Calculated properties

Calculations on hexagonal NaS3SeTeY3 (No. 174) with PET-OMAD-S (machine-learned potential) yield a volume per atom of 37.4 Å³ per atom.